| Crystal | Symmetry | System | Method | Remark | Result |
|---|---|---|---|---|---|
| rhombohedral Bi2Te3 | - | interstitial Ti atom (Ti_i) | DFT-HSE06 | a lower state may be missing; a charge may not be stable; this method missed its lab check on levels | ZPL energy for electron capture by the +3 charge state 0.57 eV; Franck–Condon relaxation energy on electron trapping by the +3 charge state 0.11 eV; emission peak energy for radiative electron capture in charge state +3 0.46 eV; full width at half maximum of the emission band at 300 K for electron capture at charge +3 0.18 eV |
| ordered Ga0.25Al0.75P | #215 | Sb substituting for Al (Sb_Al), an ordered alloy | r2SCAN with HSE06 band edges | - | zero-phonon transition energy for hole capture by the q = +1 defect 1.20 eV; reorganization energy for hole capture by the q = +1 defect 0.23 eV; avg. phonon energy (h⁺ capture at q = +1) 39 meV; Huang–Rhys factor (lower bound) for hole capture in the +1 charge state 6.0; classical barrier for nonradiative hole capture in charge state +1 0.99 eV; emission bandwidth at 300 K for hole capture by a center of charge +1 0.28 eV |
| AlSb | - | O substituting for Sb (O_Sb) | r2SCAN+rVV10 with HSE06 band edges | a charge may not be stable; this method missed its lab check on levels | ZPL energy for electron capture by the 0 charge state 1.07 eV |
| rhombohedral BaTiO3 | #160 | Ir substituting for Ti (Ir_Ti) | DD-RSH-CAM | a charge may not be stable | ZPL energy for electron capture by the 0 charge state 2.79 eV; Franck–Condon relaxation energy on electron trapping by the 0 charge state 1.00 eV; mean phonon energy Eph for capture of an electron by the 0 charge state 77 meV; lower bound on the HR factor for electron capture at charge 0 13.1; classical energy barrier to non-radiative electron capture by the defect in charge state 0 0.79 eV; emission peak energy for radiative electron capture in charge state 0 1.78 eV |
| ordered Hf0.5Zr0.5O2 | #65 | Cu substituting for Hf (Cu_Hf) | r2SCAN with HSE06 band edges | this method missed its lab check on levels | ZPL energy for electron capture by the -1 charge state 3.46 eV; Franck–Condon relaxation energy on electron trapping by the -1 charge state 0.90 eV; mean phonon energy Eph for capture of an electron by the -1 charge state 66 meV; lower bound on the HR factor for electron capture at charge -1 13.6; classical energy barrier to non-radiative electron capture by the defect in charge state -1 1.82 eV; full width at half maximum of the emission band at 300 K for electron capture at charge -1 0.62 eV |
| YAl3N4 | #8 | Pt substituting for Y (Pt_Y), an ordered alloy | DFT-HSE06 | - | zero-phonon transition energy for hole capture by the q = -1 defect 2.03 eV; reorganization energy for hole capture by the q = -1 defect 0.62 eV; avg. phonon energy (h⁺ capture at q = -1) 59 meV; Huang–Rhys factor (lower bound) for hole capture in the -1 charge state 10.5; classical barrier for nonradiative hole capture in charge state -1 0.81 eV; photoluminescence peak energy for radiative recombination of a valence-band hole with the defect in charge state -1 1.42 eV |
| trigonal YOF | - | Ni substituting for Y (Ni_Y) | DFT-HSE06 | this method missed its lab check on levels | ZPL energy for electron capture by the 0 charge state 4.63 eV; Franck–Condon relaxation energy on electron trapping by the 0 charge state 1.55 eV; mean phonon energy Eph for capture of an electron by the 0 charge state 67 meV; lower bound on the HR factor for electron capture at charge 0 23.0; classical energy barrier to non-radiative electron capture by the defect in charge state 0 1.52 eV; emission peak energy for radiative electron capture in charge state 0 3.07 eV |
| Ge4Se3S | P-1 | Au on Ge's site, an ordered alloy, on the 2i site with 1 S + 2 Se neighbours at a mean 2.53 Å | r2SCAN+rVV10 with HSE06 band edges | this method missed its lab check on levels | zero-phonon transition energy for hole capture by the q = -3 defect 1.00 eV; reorganization energy for hole capture by the q = -3 defect 0.27 eV; classical barrier for nonradiative hole capture in charge state -3 0.49 eV |
| ordered Mg0.5Zn0.5Se | #115 | Pd substituting for Mg (Pd_Mg), an ordered alloy | DFT-HSE06 | - | zero-phonon transition energy for hole capture by the q = -1 defect 1.60 eV; reorganization energy for hole capture by the q = -1 defect 0.28 eV; avg. phonon energy (h⁺ capture at q = -1) 25 meV; Huang–Rhys factor (lower bound) for hole capture in the -1 charge state 11.6; classical barrier for nonradiative hole capture in charge state -1 1.51 eV; photoluminescence peak energy for radiative recombination of a valence-band hole with the defect in charge state -1 1.31 eV |
| MgZnO2 | Pmc21 | Li on Zn's site, an ordered alloy | DD-RSH-CAM | this method missed its lab check on levels | ZPL energy for electron capture by the 0 charge state 3.37 eV; Franck–Condon relaxation energy on electron trapping by the 0 charge state 1.43 eV; mean phonon energy Eph for capture of an electron by the 0 charge state 52 meV; lower bound on the HR factor for electron capture at charge 0 27.8; classical energy barrier to non-radiative electron capture by the defect in charge state 0 0.65 eV; emission peak energy for radiative electron capture in charge state 0 1.94 eV |
| rhombohedral LaAlO3 | - | Pd substituting for La (Pd_La) | DFT-HSE06 | - | ZPL energy for electron capture by the -1 charge state 3.10 eV; Franck–Condon relaxation energy on electron trapping by the -1 charge state 1.43 eV; mean phonon energy Eph for capture of an electron by the -1 charge state 60 meV; classical energy barrier to non-radiative electron capture by the defect in charge state -1 0.49 eV; emission peak energy for radiative electron capture in charge state -1 1.67 eV; full width at half maximum of the emission band at 300 K for electron capture at charge -1 0.76 eV |
| GeAsSe | Pnna | interstitial Mn | r2SCAN+rVV10 with HSE06 band edges | a lower state may be missing; a charge may not be stable | zero-phonon transition energy for hole capture by the q = +1 defect 1.53 eV; reorganization energy for hole capture by the q = +1 defect 0.86 eV; avg. phonon energy (h⁺ capture at q = +1) 15 meV; Huang–Rhys factor (lower bound) for hole capture in the +1 charge state 57.9; classical barrier for nonradiative hole capture in charge state +1 0.13 eV; emission bandwidth at 300 K for hole capture by a center of charge +1 0.50 eV |
| luzonite Ga0.75Al0.25As | - | interstitial Fe atom (Fe_i), an ordered alloy | r2SCAN with HSE06 band edges | a lower state may be missing | zero-phonon transition energy for hole capture by the q = 0 defect 1.09 eV; reorganization energy for hole capture by the q = 0 defect 0.17 eV; avg. phonon energy (h⁺ capture at q = 0) 26 meV; Huang–Rhys factor (lower bound) for hole capture in the 0 charge state 6.6; classical barrier for nonradiative hole capture in charge state 0 1.24 eV; emission bandwidth at 300 K for hole capture by a center of charge 0 0.23 eV |
| ordered In0.5Al0.5P | #115 | interstitial Ni atom (Ni_i) | DD-RSH-CAM | a lower state may be missing; this method missed its lab check on levels | ZPL energy for electron capture by the +2 charge state 1.59 eV; Franck–Condon relaxation energy on electron trapping by the +2 charge state 0.19 eV; mean phonon energy Eph for capture of an electron by the +2 charge state 34 meV; lower bound on the HR factor for electron capture at charge +2 5.4; classical energy barrier to non-radiative electron capture by the defect in charge state +2 2.66 eV; emission peak energy for radiative electron capture in charge state +2 1.41 eV |
| ordered In0.25Al0.75As | #215 | interstitial Cr atom (Cr_i), an ordered alloy | DD-RSH-CAM | a lower state may be missing; a less sure level; a charge may not be stable; this method missed its lab check on levels | ZPL energy for electron capture by the +2 charge state 2.06 eV; Franck–Condon relaxation energy on electron trapping by the +2 charge state 0.17 eV; mean phonon energy Eph for capture of an electron by the +2 charge state 35 meV; lower bound on the HR factor for electron capture at charge +2 4.9; classical energy barrier to non-radiative electron capture by the defect in charge state +2 5.28 eV; emission peak energy for radiative electron capture in charge state +2 1.89 eV |
| zinc-blende CdTe | F-43m | Mo on Cd's site | DD-RSH-CAM | - | zero-phonon transition energy for hole capture by the q = 0 defect 0.99 eV; reorganization energy for hole capture by the q = 0 defect 0.30 eV; avg. phonon energy (h⁺ capture at q = 0) 14 meV; Huang–Rhys factor (lower bound) for hole capture in the 0 charge state 20.5; classical barrier for nonradiative hole capture in charge state 0 0.41 eV; photoluminescence peak energy for radiative recombination of a valence-band hole with the defect in charge state 0 0.69 eV |